DFT results

Co3Ni3Ge2Si4 in Pm | BEEF-vdW (remark: doubtful: it includes the strain energy of another functional's geometry) | formation energy -0.30 eV/atom
TiZrAl4 in F-43m | PET-OMAD-S (machine-learned potential) | formation energy -0.43 eV/atom
WRh3 in #194 | GGA-PBEsol | formation energy -0.30 eV/atom
As5P3 in P1, P1 order with 42% unlike pairs | rVV10 | formation energy 0.04 eV/atom
ZrAgSi in #139 | r²SCAN | formation energy -0.52 eV/atom
Co3Pt7 in #12 | AM05 (remark: doubtful: it includes the strain energy of another functional's geometry) | formation energy -0.05 eV/atom
ZnV2O6 in #38 | r²SCAN | formation energy -2.28 eV/atom
Sc4PdNi3 in #166 | SOGGA | formation energy -0.56 eV/atom